DFT results

otherwise H-covered Si(001)-2×1, with its top layer of Ge, band of the symmetric B-H stretch of BH2 bonded to two Ge (one mode per cell) at the reacting site after the step B2H6(g) → BH3* + BH3(g) (at the two atoms of one dimer (bare Ge and bare Ge)), 2.4 nm² cell; DFT-PBEsol (remark: the product may have lower forms); band position (harmonic approximation) 2466 cm⁻¹